{"compound": "defect complex of an oxygen vacancy and an added sulfur atom near the a-HfO2/a-InGaZnO4 heterointerface", "system": "5.7 Å deep in a-HfO2, measured from interface 1", "method": "r2SCAN meta-GGA", "remark": "one site in one model; a metastable level in HSE06; the passivant doesn't stay bonded at the defect; the defect moves or rebonds away from this site; includes a wider rearrangement of the stack; its depth differs with its charge; the same calculation in HSE06 missed its lab check", "Fermi level above the amorphous InGaZnO4 VBM at which charge states +3 and +2 have equal formation energy [eV]": 0.75}